{"compound": "CsSi3BP4", "space_group": "P21/m", "method": "r²SCAN with spin-orbit coupling", "E_inv (r2SCAN, negative for inverted bands) [eV]": 2.00}
{"compound": "trigonal BiGeTe3", "space_group": "P-31m", "method": "r²SCAN with spin-orbit coupling", "E_inv (r2SCAN, negative for inverted bands) [eV]": 0.01}